DFT results

With r²SCAN, we obtain for tetragonal SrCu2BS4 (I-42m) a Vzz at the S nucleus of -10.7 ×10²¹ V/m², an EFG asymmetry (S) of 0.35, a magnitude of the S quadrupole coupling constant of 18.0 MHz and a highest nuclear quadrupole resonance frequency of sulfur of 9.17 MHz.

Calculations on monoclinic RbUO2(AsO4) (C2/c) with r²SCAN yield a Vzz at the As nucleus of 0.88 ×10²¹ V/m², an EFG asymmetry (As) of 0.45, a magnitude of the As quadrupole coupling constant of 6.60 MHz and a highest nuclear quadrupole resonance frequency of arsenic of 3.41 MHz.

With r2SCAN+U+rVV10, we obtain for CdCl2-type NiI2 (R-3m) a Vzz at the Ni nucleus of 0.49 ×10²¹ V/m², an EFG asymmetry (Ni) of 0.00, a magnitude of the Ni quadrupole coupling constant of 1.94 MHz, a highest nuclear quadrupole resonance frequency of nickel of 0.969 MHz, a Vzz at the I nucleus of -7.87 ×10²¹ V/m² and an EFG asymmetry (I) of 0.00.

With r²SCAN, we obtain for rhombohedral In4GaSn2 intermetallic (R-3m) a Vzz at the Ga nucleus of 6.46 ×10²¹ V/m², an EFG asymmetry (Ga) of 0.00, a magnitude of the Ga quadrupole coupling constant of 26.7 MHz, a highest nuclear quadrupole resonance frequency of gallium of 13.4 MHz, a Vzz at the Sn nucleus of 6.61 ×10²¹ V/m² and an EFG asymmetry (Sn) of 0.00.

With r²SCAN, we obtain for trigonal barium rhodium ruthenium oxide (BaRhRuO6) (P312) a Vzz at the Ba nucleus of -4.90 ×10²¹ V/m², an EFG asymmetry (Ba) of 0.00, a magnitude of the Ba quadrupole coupling constant of 28.0 MHz, a highest nuclear quadrupole resonance frequency of barium of 14.0 MHz, a Vzz at the Rh nucleus of -10.2 ×10²¹ V/m² and an EFG asymmetry (Rh) of 0.00.

Calculations on tetragonal LaIrGeP (P4/nmm) with r²SCAN yield a Vzz at the La nucleus of 4.91 ×10²¹ V/m², an EFG asymmetry (La) of 0.00, a magnitude of the La quadrupole coupling constant of 24.5 MHz, a highest nuclear quadrupole resonance frequency of lanthanum of 5.24 MHz, a Vzz at the Ge nucleus of 2.23 ×10²¹ V/m² and an EFG asymmetry (Ge) of 0.00.

Calculations on tetragonal lanthanum nickel gold silicide (La2Ni3AuSi4) (P-4m2) with r²SCAN yield a Vzz at the La nucleus of 3.95 ×10²¹ V/m², an EFG asymmetry (La) of 0.22, a magnitude of the La quadrupole coupling constant of 19.7 MHz and a highest nuclear quadrupole resonance frequency of lanthanum of 4.19 MHz.

With r2SCAN+rVV10, we obtain for monoclinic (NH4)3Zr2(SO4)F9·2H2O (C2/m) a Vzz at the Zr nucleus of -4.77 ×10²¹ V/m², an EFG asymmetry (Zr) of 0.64, a magnitude of the Zr quadrupole coupling constant of 20.3 MHz, a highest nuclear quadrupole resonance frequency of zirconium of 5.71 MHz, a Vzz at the S nucleus of 0.64 ×10²¹ V/m² and an EFG asymmetry (S) of 0.63.